Calculated properties

With harmonic transition-state theory on optB88-vdW//rev-vdW-DF2, we obtain for the reaction CH3OH* → CH3O* + H* on Mo(110) precovered with 1.8 CH2CHCHCH2 per nm² (1.12 nm² cell) (remark: the same calculation in rev-vdW-DF2 missed its lab check on clean surfaces' barriers; the layer has a lower arrangement that the search missed; any barrier to entering the layer is left out) a common logarithm of the reaction probability per surface collision from the gas phase at 300 °C, layer blocking not included of 0.0.

Calculations on the surface reaction HCOOH(ads) → HCO(ads) + OH(ads) on CO-covered Ru(0001) (5.9 CO per nm²) (in-plane cell area 1.02 nm²) with harmonic transition-state theory on optB88-vdW//rev-vdW-DF2 (remark: the same calculation in rev-vdW-DF2 missed its lab check on clean surfaces' barriers; any barrier to entering the layer is left out) yield a common logarithm of the reaction probability per surface collision from the gas phase at 300 °C, layer blocking not included of -0.4.

With harmonic transition-state theory on RPBE//rev-vdW-DF2, we obtain for the splitting of surface-bound CH3CH2OH into surface-bound CH3CH2O and H on the iridium (111) surface already carrying 1.9 ethylcyclopentadienyl ligands per square nanometer (in-plane cell area 1.61 nm²) (remark: any barrier to entering the layer is left out) a common logarithm of the reaction probability per surface collision from the gas phase at 300 °C, layer blocking not included of -12.1.